Calculated properties

Compound	Symmetry	System	Theory	Remark	Result
isolated neutral N–V diatomic system	-	lowest electronic state found, head-on collision, vs. center-of-mass energy	scalar-relativistic MP2	not checked against measurements	minimum approach distance at an energy of 1 eV 1.174 angstrom; minimum approach distance at an energy of 3 eV 1.136 angstrom; minimum approach distance at an energy of 10 eV 1.042 angstrom; minimum approach distance at an energy of 30 eV 0.900 angstrom; minimum approach distance at an energy of 100 eV 0.715 angstrom; minimum approach distance at an energy of 300 eV 0.541 angstrom
Mn at the Σ9 (221)[1-10] symmetric tilt boundary in face-centred cubic Cu	-	sitting substitutionally on Cu positions, solute excess counted as 1.3 solute atoms per nm²	PBEsol + Landauer transport	the same calculation in r2SCAN missed its lab check on pure metals' clean boundaries; the functionals differ widely on the added resistance; what a magnetic solute adds depends strongly on the functional; may not be converged	specific resistance of the spin-up channel 0.498 fΩ m²; AR_↓ 0.624 fΩ m²
α-PbO2-type TiO2 with 2 Sr for Ti and 2 O vacancies in 8 formula units	-	stress-free P1 structure, lowest-energy arrangement identified	r2SCAN+rVV10	not checked against measurements; the α-PbO2-type cell is probably only metastable; the α-PbO2-type cell is partly reconstructed; the α-PbO2-type cell's phonons weren't tested	average Ti bond length 1.882 angstrom; ECoN(Ti) 4.6; average Sr bond length 2.525 angstrom; ECoN(Sr) 6.7
OH-terminated amorphous Al2O3 (7.2 OH nm⁻²)	-	reaction O-H* + APTES → O-Si(OEt)2(C3H8N)* + EtOH (APTES = (3-aminopropyl)triethoxysilane), supercell area of 1.11 nm²	HSE06-D3(BJ)//r2SCAN+rVV10	not checked against measurements; one patch of a glass that a learned potential made; the slab has a lower form	adsorbed-product state energy with respect to the isolated reactants -2.87 eV; ΔE_rxn (separated reactants → separated products) -1.87 eV; ΔE, separated reactants → separated products, annealed surface -2.12 eV; ΔE_des (gaseous product) 1.00 eV
lone Ir adatom on an Cu-doped Ir(111) surface (1/4 of top-layer sites substituted)	-	-	r2SCAN+rVV10	the added element's arrangement is assumed	nearest-neighbor Ir distance at the lowest-energy site 2.42 angstrom; had at the global-minimum site (zero at the clean surface's outermost atom) 1.68 angstrom; q_Bader at the most stable adsorption site -0.12 e; adatom local spin magnetic moment, magnitude, by Hirshfeld analysis at the energetically most favorable site 0.54 μ_B
conversion of SiF2(SiH3)2 and NH3 to SiF2(NH2)(SiH3) and SiH4 in an aqueous medium	-	non-ionized species at 1 mol·L⁻¹ in pure water, solvent not modeled explicitly	ωB97M-V/SMD//B3LYP-D4	checked against only a few measurements	ΔG_rxn at 25 °C -93.8 kJ/mol; electronic energy of reaction -86.1 kJ/mol
monoclinic HfO2	P21/c	Re on Hf's site, net spin 0 μB at charge -3 and 1 μB at charge -4, in a metastable form at charge -3	DFT-r2SCAN	one charge is never the lowest (negative U); a lower electronic state was found; the host also self-traps holes; such barriers missed their lab check, and real ones can be far lower	classical hole capture barrier at charge -4 from the configuration coordinate diagram 2.37 eV; Eb (Marcus), hole capture, q = -4 1.71 eV
β-Si3N4(0001) with 6.0 OH and 6.0 NH per nm²	-	reaction O-H* + Ru(acac)2(CO)2 → O-Ru(acac)(CO)2* + Hacac (Ru(acac)2(CO)2 = bis(acetylacetonato)dicarbonylruthenium), 1.50 nm² cell, gas at 10 Pa	transition-state theory on optB88-vdW//r2SCAN+rVV10	not checked against measurements; the slab has a lower form	Arrhenius activation energy of the gaseous product's desorption step, 250 °C 0.96 eV; log10[k_des(product) (s⁻¹)] at 250 °C 10.2
amorphous In-Zn-O with In:Zn = 1:1	-	O atom (bonded to 4 Zn; 3.67 Å from the defect) at an O vacancy (charge +2; the missing O was bonded to 3 In and 1 Zn; nearest metals Zn at 2.1 Å, In at 2.4 Å, In at 2.6 Å, In at 2.7 Å and Zn at 2.8 Å)	LAK on r2SCAN geometries	such values missed their lab check; a learned potential made the glass; the sign means little, as η is near 1	¹⁷O C_Q -2.21 MHz
InGaZnO4 quenched into the amorphous state at 270 K ps⁻¹	-	O atom (bonded to 2 In and 1 Zn; 2.97 Å from the defect) at an O vacancy (charge +2; the missing O was bonded to 2 In and 2 Zn; nearest metals In at 2.2 Å, In at 2.4 Å, Zn at 2.7 Å, Zn at 2.9 Å and Zn at 3.1 Å)	HSE06 on r2SCAN geometries	such values missed their lab check; a learned potential made the glass	¹⁷O C_Q 4.39 MHz
amorphous SiO2 with a surface OH density of 4.1 nm⁻²	-	C atom (in C5H5Hf; bonded to H, 2 C and Hf; one of 5 alike) of the adsorbed product of the step O-H* + (O)2Hf(C5H5)(NMe2)* → (O)3Hf(C5H5)* + HNMe2 (earlier: HfCp(NMe2)3 binds at O-H and loses NMe2 as HNMe2, then the grafted group loses NMe2 as HNMe2 to another O-H), 0.69 nm⁻² coverage	HSE06 ΔSCF on r2SCAN+rVV10 geometries	its lab check passed, but had no case like this; one small patch, and a learned potential made the glass; the surface is metastable, as it has a lower form; the product may have lower forms	C 1s core-electron binding energy (CEBE) from the adsorbate-free substrate's vacuum level on a scale anchored to one measured line 290.72 eV
Si(111), with one H on each top Si atom, then modified (H replaced by Br: 2.6 per nm²)	-	recoil ejection of Br from the surface, kick along the outward normal to the Br atom, which has 1 Br-Si bond to the surface and is outermost, 1.15 nm² cell at 0 K	r2SCAN molecular dynamics	this method missed its lab check on differences between elements' cohesive energies	critical recoil energy 4.68 eV; threshold recoil energy / frozen-atom removal energy 1.27
vacancy on an O site in an W(110)/a-HfO2/W(110) stack enriched by 6.2 O atoms per square nanometre	-	interface 1, 1.5 Å from the electrode's outermost plane, site bonded to 1 Hf and 2 W, 8.8×10¹³ /cm²	DFT-HSE06	one site in one model; not checked against measurements	ΔEf at the gate-electrode Fermi level, O2 molecules as reference 4.03 eV; O scavenging energy with the electrode interior taking up this site's O interstitially (negative = energy gain) 4.61 eV; segregation energy of this site's O to the nearer interface (negative = segregation favored) 0.28 eV
gas-phase ion-pair formation e⁻ + Ti(allyl)Cl3 → TiCl3⁻ + allyl⁺ + e⁻	-	-	r2SCAN-D4//ωB97X-D3(BJ)	not checked against measurements	thermodynamic energy threshold E_thr at 0 K 8.31 eV
PF2O on the (0001) surface of cobalt	-	-	rev-vdW-DF2	this method missed its lab check	formation energy with H2O(g), PH3(g), HF(g) and H2(g) as reference species -2.79 eV
a free-standing (111) film of 6 cation layers cut from cubic (fluorite, Fm-3m) CeO2	-	bare	r2SCAN+rVV10	not checked against measurements	γ_surf (mean of both faces) 1.06 J m⁻²; energy relative to the bulk cubic (fluorite, Fm-3m) phase 280.1 meV per cation; magnitude of the vacuum-level step across the film 0.00 eV